rutile TiO2, clean (110) surface, ordered monolayer of the amine C6H7N (R-NH2 → RNH2*, R = phenyl) by r2SCAN+rVV10 on rev-vdW-DF2 geometries (remark: this kind of calculation missed its lab check; sensitive to the slab's thickness; at one density or more, not every molecule is bonded to the surface) => most stable coverage by energy per molecule (among 2.61, 3.49 and 5.23) 2.61 molecules/nm²